DFT results

AlHgTeI (P3m1) / r2SCAN+rVV10 / conduction-band density-of-states effective mass: 1.1 m0 / N_c at 300 K: 3e+19 per cm³ / spacing of the two lowest CBs: 0.18 eV / hole mass: 1.9 m0 / hole DOS effective mass: 4.4 m0 / effective density of states at the valence band edge at 300 K: 2.3e+20 per cm³